IrMg3O6 (R3, No. 146) by r²SCAN → bulk modulus 157 GPa